{"formula": "Mg3Y3Pt2Al", "sg": "P31m, trigonal", "case": "La_Y center, 1 out of 9", "xc": "TPSS", "N(E) within ~0.4 eV of EF [states/eV per atom]": 0.680}
{"formula": "Zr2TiO6 (1 0 0) surface", "sg": "P4_2/mnm, tetragonal", "case": "9.5 Å thick film", "xc": "HSE06", "calculated energy gap [eV]": 4.68}
{"formula": "W8Mo", "sg": "I4/mmm", "xc": "HSE06", "calculated energy gap [eV]": 0.00}
{"formula": "V2MoMn", "sg": "F-43m", "xc": "SevenNet-0 (machine-learned potential)", "V/N [Å³ per atom]": 13.5}
{"formula": "Bi2Si3O9", "sg": "P63/m", "xc": "vdW-DF-C09", "remark": "doubtful: it includes the strain energy of another functional's geometry", "E_form [eV/atom]": -2.27}
{"formula": "Co2AgCu", "sg": "R3m, rhombohedral", "xc": "PBEsol", "E_form [eV/atom]": 0.22}
{"formula": "Pt2SbSe3", "sg": "P-3, trigonal", "xc": "r2SCAN+rVV10", "N(E) within ~0.4 eV of EF [states/eV per atom]": 0.372}
{"formula": "ZrSbSe", "sg": "Immm, orthorhombic", "xc": "PBEsol", "incompressibility [GPa]": 88}
{"formula": "ordered Ga0.5Al0.5As", "sg": "P1, triclinic", "case": "Va_Al⁰ center (site 2 of 3), pure-element reservoirs, 24-atom supercell", "xc": "PET-OMat-S (machine-learned potential)", "defect formation enthalpy ΔHf [eV]": 3.59}
{"formula": "Ni3Ag6InSb", "sg": "Cm, monoclinic", "xc": "r2SCAN", "remark": "doubtful: it includes the strain energy of another functional's geometry", "E_form [eV/atom]": 0.15}
{"formula": "bcc Ta", "case": "Y_Ta center, 1 out of 32", "xc": "r2SCAN", "substitution energy [eV]": 2.04}
{"formula": "LaYO3", "sg": "P-6m2, hexagonal", "case": "N_O center, 1 out of 18", "xc": "HSE06", "calculated largest Eg near the Fermi energy [eV]": 2.512, "calculated energy of the lowest unoccupied state relative to the highest occupied state [eV]": 2.512, "M_tot per cell [μB]": 1, "highest spin magnetic moment among all atomic sites [μB]": 0.767}
{"formula": "PdSnS4", "sg": "P2/m, monoclinic", "case": "two-dimensional structure, 1L nanosheet", "xc": "HSE06+D3", "calculated energy gap [eV]": 1.71}
{"formula": "Sn6Te4S5", "sg": "P1, triclinic", "xc": "r2SCAN+rVV10", "mean separation ⟨d⟩ between sulfur and its 3 closest neighbors [Å]": 2.702}
{"formula": "Sc2PdCu", "sg": "Fm-3m", "case": "neutral Sc vacancy, 32-atom cell", "xc": "r2SCAN", "N(E) within ~0.4 eV of EF [states/eV per atom]": 0.666}
{"formula": "Mg3RhZn8", "sg": "R3m, rhombohedral", "xc": "PET-MAD-S 1.6 (machine-learned potential)", "G_VRH [GPa]": 47.01, "Young's modulus (Voigt–Reuss–Hill average) [GPa]": 118.2, "stiffness matrix element C11 [GPa]": 146.9, "stiffness matrix element C12 [GPa]": 53.87, "stiffness matrix element C13 [GPa]": 46.15, "stiffness matrix element C33 [GPa]": 144.3}
{"formula": "Sr2Cu (1 1 0) surface", "sg": "I4/mmm, tetragonal", "case": "8.0 Å thick film", "xc": "r2SCAN", "work function [eV]": 2.55}
{"formula": "SrInB2O6", "sg": "R-3, rhombohedral", "case": "Ge_B center, 1 out of 8", "xc": "PBEsol", "substitution energy [eV]": 1.03}
{"formula": "NbCo3Ni3Al", "sg": "Amm2, orthorhombic", "case": "Sn_Al center, 1 out of 4", "xc": "mBEEF", "remark": "doubtful: it includes the strain energy of another functional's geometry", "substitution energy [eV]": 1.29}
{"formula": "CoPd2Ni", "sg": "Cmmm", "xc": "PBEsol", "N(E) within ~0.4 eV of EF [states/eV per atom]": 1.351, "spin polarization near the Fermi level [%]": -66.71, "highest spin magnetic moment among all atomic sites [μB]": 1.949}
{"formula": "MgCoZn12 (1 1 0) surface", "sg": "C2/m, monoclinic", "case": "11.7 Å thick film", "xc": "LDA", "work function [eV]": 3.63}
{"formula": "Al2Ge2O7", "sg": "P2_1/m, monoclinic", "case": "In_Ge center (site 1 of 2), 1 out of 8", "xc": "r2SCAN+rVV10", "substitution energy [eV]": 2.54}
{"formula": "TaVMoC2", "sg": "R3m, rhombohedral", "xc": "MACE-MPA-0 (machine-learned potential)", "incompressibility [GPa]": 324}
{"formula": "Fr2KYBr6", "sg": "Fm-3m, cubic", "xc": "SG4", "remark": "doubtful: it includes the strain energy of another functional's geometry", "E_form [eV/atom]": -1.87}